Computed values

At the HSE06 level, Au on the Pt site in NiPtIr2La6 [R3] (1 out of 4) shows a density of states within about 0.4 eV of the Fermi energy of 0.632 states/eV per atom.